Computed values

According to PBEsol, a neutral vacancy on the Al sublattice in BaMgZn2Al2 in P-3m1, No. 164 (24-atom cell, μi = μi(pure element)) (remark: doubtful) has a defect formation energy of 0.8 eV.
At the PET-OMat-S (machine-learned potential) level, a neutral Ni-on-P antisite in MnNi5P in P4/mmm (28-atom cell, from the pure elements) shows a defect formation energy of 3.3 eV.
According to BLYP, neutral O at an interstitial site in Ga4Al4NP7 in Cm, No. 8 (32-atom cell, μi = μi(pure element)) (remark: doubtful: it includes the strain energy of another functional's geometry) has a defect formation energy of -1.8 eV.
According to HSE06, neutral H at an interstitial site in Ti3InN2 in P63/mmc, No. 194 (48-atom cell, μi = μi(pure element)) (remark: doubtful: it includes the strain energy of another functional's geometry) has a defect formation energy of 0.5 eV.
At the HSE06 level, a neutral In-on-Ba antisite in BaZnIn3 in I4mm (25-atom cell, from the pure elements) (remark: doubtful: it includes the strain energy of another functional's geometry) shows a defect formation energy of 2.8 eV.
At the r2SCAN level, a neutral Si interstitial in TaSi2C3 in Cm, No. 8 (36-atom cell, μi = μi(pure element)) shows a defect formation energy of 2.6 eV.
According to r²SCAN+D4, a neutral As-on-P antisite (site 1 of 2) in ordered AlP0.75As0.25 in Pmm2, No. 25 (32-atom cell, μi = μi(pure element)) (remark: doubtful: it includes the strain energy of another functional's geometry) has a defect formation energy of 0.2 eV.
According to PET-OMat-S (machine-learned potential), a neutral C vacancy in NpB2C in R-3m (24-atom cell, from the pure elements) has a defect formation energy of 1.5 eV.